[GGA-PBEsol] NbRbI4Cl2 (P-1) (remark: doubtful: the cell and its end members may not have kept one structure): energy of mixing from RbNbCl6 and RbNbI6 in the R-3 structure = 3.295 meV/atom